| Formula | Symmetry | Functional | Shear modulus (Hill average) [GPa] | Young's modulus (Hill average) [GPa] | Elastic constant C11 [GPa] | Elastic constant C12 [GPa] | Elastic constant C13 [GPa] | Elastic constant C33 [GPa] |
|---|---|---|---|---|---|---|---|---|
| Al4AsP3O16 | I-4, no. 82 | MACE-MPA-0 (machine-learned potential) | 22.13 | 50.50 | 46.19 | 2.40 | 15.25 | 59.19 |